Calculated properties

F–Si bond cleavage in adsorbed SiF on Ir(100), leaving F* and Si*; rev-vdW-DF2; F-Si distance in the transition state (breaking bond): 2.64 Å; magnitude of the transition state's imaginary frequency (rigid slab): 72 cm-1; net Bader charge on the adsorbate in the transition state: 0.35 e; zero-point correction to the forward barrier: -0.04 eV